Calculated properties

formula, space group, case, functional, volume [Å³ per atom]
InAlO3, P63/mmc, at 3 GPa, SevenNet-l3i5 (machine-learned potential), 11.1
Rb5HBr3F, Cm, -, SevenNet-l3i5 (machine-learned potential), 37.8